* boehmite (HAlO2) in Cmc21, under biaxial strain of +0.8% in the (010) plane: DFT-LDA average electron effective mass 0.42 m_0
* KInS2 in R-3m, under biaxial strain of -0.75% in the (0001) plane: DFT (PBEsol) average electron effective mass 0.21 m_0
* SnS2, sheet, +4% biaxial strain in its plane: DFT (PBEsol) average electron effective mass 0.40 m_0
* Ge2O3 in P21/c: DFT (PBEsol) average electron effective mass 0.89 m_0
* ordered Sn0.125Si0.875C in Cm, applied [001]–[010] shear of +3%: DFT-LDA average electron effective mass 0.34 m_0
* ScInN2 in Pmn21, +1.6% uniaxial strain along [001]: r2SCAN meta-GGA average electron effective mass 0.34 m_0
* vacancy-ordered double perovskite Cs2SnCl6 in Fm-3m: TPSS average electron effective mass 0.77 m_0
* ScAgHf2O6 in I-42m: DFT (PBEsol) average electron effective mass 0.42 m_0